TaSi2C3 (P3m1), -0.5% biaxial strain in the (0001) plane
functional: GGA-PBEsol
strain normal to the (0001) plane: 0.231 %

ordered In₀.₅Ga₀.₅P (P3m1), +3% biaxial strain in the (0001) plane
functional: GGA-PBE
strain normal to the (0001) plane: -1.211 %

AlSbO4 (P3121), -3% biaxial strain in the (0001) plane
functional: GGA-PBE
strain normal to the (0001) plane: 1.185 %

AlInNSb (R3m), -2% biaxial strain in the (0001) plane
functional: DFT-LDA
strain normal to the (0001) plane: 1.694 %

InScYN₃ (P3m1), -3% biaxial strain in the (0001) plane
functional: GGA-PBE
strain normal to the (0001) plane: 1.584 %

GaInNSb (R3m), +1.6% biaxial strain in the (0001) plane
functional: GGA-PBEsol
strain normal to the (0001) plane: -1.076 %

ordered BaS₀.₅Te₀.₅ (R3̄m), -1.5% biaxial strain in the (0001) plane
functional: r²SCAN
strain normal to the (0001) plane: 1.387 %

Mo₃WS₄Se₄ (P3m1), +1.2% biaxial strain in the (0001) plane
functional: PBE+D3(BJ)
strain normal to the (0001) plane: -0.431 %

Ni₂PtCo₂ (R3m), -1.2% biaxial strain in the (0001) plane
functional: GGA-PBEsol
strain normal to the (0001) plane: 0.754 %

ZnMn3O7 (R-3), +2% biaxial strain in the (0001) plane
functional: GGA-PBEsol
strain normal to the (0001) plane: -2.051 %

AlGaB₂N₄ (P3m1), -4.5% biaxial strain in the (0001) plane
functional: GGA-PBEsol
strain normal to the (0001) plane: 1.298 %

SnSiGe2 (P31m), +1.5% biaxial strain in the (0001) plane
functional: GGA-PBEsol
strain normal to the (0001) plane: -0.524 %

V₂Ti₂WC₅ (R3m), +0.8% biaxial strain in the (0001) plane
functional: GGA-PBE
strain normal to the (0001) plane: -0.497 %

Ag2Li2Ta3NbO12 (R3), -0.8% biaxial strain in the (0001) plane
functional: GGA-PBEsol
strain normal to the (0001) plane: 0.652 %

Pt₃TeSe₅ (P3m1), +3% biaxial strain in the (0001) plane
functional: PBE+D3(BJ)
strain normal to the (0001) plane: -3.680 %

MoWSeTe₃ (P3m1), -1.5% biaxial strain in the (0001) plane
functional: rev-vdW-DF2
strain normal to the (0001) plane: 0.727 %

Ti6VC2N5 (R3m), +1% biaxial strain in the (0001) plane
functional: GGA-PBEsol
strain normal to the (0001) plane: -0.631 %

ordered Ga₁.₅Al₀.₅O₃ (R3), +1% biaxial strain in the (0001) plane
functional: GGA-PBE
strain normal to the (0001) plane: -0.648 %

BN (P6̄m2), +1% biaxial strain in the (0001) plane
functional: rev-vdW-DF2
strain normal to the (0001) plane: 0.052 %

SnIn₆Au₂ (P3̄m1), -2.4% biaxial strain in the (0001) plane
functional: r²SCAN
strain normal to the (0001) plane: 1.932 %

BiSbSeTe2 (R3m), +0.75% biaxial strain in the (0001) plane
functional: PBE+D3(BJ)
strain normal to the (0001) plane: -0.805 %

C (R3̄m), -2% biaxial strain in the (0001) plane
functional: rev-vdW-DF2
strain normal to the (0001) plane: -0.544 %

ZnSiPAs (R3m), -1% biaxial strain in the (0001) plane
functional: GGA-PBE
strain normal to the (0001) plane: 0.526 %

VTa₄N₅ (P6̄m2), -0.8% biaxial strain in the (0001) plane
functional: r²SCAN
strain normal to the (0001) plane: 0.278 %

Mn₃NiLi₂O₈ (R3̄m), -1% biaxial strain in the (0001) plane
functional: GGA-PBE
remark: not the ground state
strain normal to the (0001) plane: 0.664 %

WTa₂HfC₄ (R3m), -3% biaxial strain in the (0001) plane
functional: r²SCAN
strain normal to the (0001) plane: 2.125 %

Pt₂Si₃ (P6₃/mmc), +0.8% biaxial strain in the (0001) plane
functional: GGA-PBE
strain normal to the (0001) plane: -0.438 %

Zr4HfO10 (R-3m), +2% biaxial strain in the (0001) plane
functional: GGA-PBEsol
strain normal to the (0001) plane: -2.344 %

4H-ZnS, +3.6% biaxial strain in the (0001) plane
functional: GGA-PBE
strain normal to the (0001) plane: -2.024 %

Ti₂Si₃C₅ (R3m), -2.4% biaxial strain in the (0001) plane
functional: r²SCAN
strain normal to the (0001) plane: 1.157 %

Hf₃P₂S₃ (P6̄2m), +1% biaxial strain in the (0001) plane
functional: GGA-PBE
strain normal to the (0001) plane: -0.496 %

HfZrTiN3 (P3m1), +0.5% biaxial strain in the (0001) plane
functional: GGA-PBEsol
strain normal to the (0001) plane: -0.415 %